{"formula": "LaPd2Al10", "sg": "Fmmm", "xc": "r2SCAN", "interband imaginary permittivity ε″ at 0.5 eV": 129, "interband imaginary permittivity ε″ at 0.75 eV": 83, "interband imaginary permittivity ε″ at 1 eV": 62, "interband imaginary permittivity ε″ at 1.25 eV": 51, "interband imaginary permittivity ε″ at 1.5 eV": 38, "interband imaginary permittivity ε″ at 2 eV": 29}
{"formula": "Ba2AgGe2Si", "sg": "Fmmm", "xc": "r2SCAN", "interband imaginary permittivity ε″ at 0.5 eV": 11, "interband imaginary permittivity ε″ at 0.75 eV": 25, "interband imaginary permittivity ε″ at 1 eV": 16, "interband imaginary permittivity ε″ at 1.25 eV": 13, "interband imaginary permittivity ε″ at 1.5 eV": 13, "interband imaginary permittivity ε″ at 2 eV": 15}